First-principles data

vdW-DF run on MoPt3Cu2 [P4/mmm], (110) surface, 11.7 Å film finished: work function Φ = 4.92 eV
r2SCAN+D4 run on BeZn3O4 [Pmn21], substitutional Ag on the Zn site (site 1 of 2), 1/12 substitution finished: substitution energy E_sub = 4.01 eV
DFT-PBEsol run on ordered Ga0.8Al0.2As [I-4m2], neutral Ga on the Al site, relative to the pure elements, supercell of 50 atoms finished: defect formation enthalpy ΔHf = 0.23 eV
DFT-PBEsol run on Zn4Se2TeS [Pm] finished: ΔH_mix relative to Zn2SeTe (R3m) and Zn2SeS (R3m) = 16.64 meV per atom